Calculated properties

When Fe1 La1 S3 (Pm-3m) is calculated with PBE, the cell volume per atom is 19.3 Å³ per atom. When Cd1 Te2 Zn1 (P3m1) (at 3 GPa) is calculated with PBEsol, the cell volume per atom is 29.2 Å³ per atom.